non-crystalline (Al₂O₃)₀.₃₅₁(ZrO₂)₀.₄₁₉(SiO₂)₀.₂₃ by r2SCAN+rVV10 (remark: a learned potential made the glass) → mass per unit volume 3.767 g/cm³, tensile modulus 128 GPa, average cation CN 4.97, mean bond length 1.901 Å, energy of formation ΔE_f -3.29 eV atom⁻¹
non-crystalline Al₀.₇₄La₀.₁₉Zr₀.₀₇O₀.₈N₀.₄₉ by r2SCAN+rVV10 (remark: a learned potential made the glass) → mass per unit volume 4.163 g/cm³, tensile modulus 143 GPa, average cation CN 4.77, mean bond length 2.056 Å, energy of formation ΔE_f -2.57 eV atom⁻¹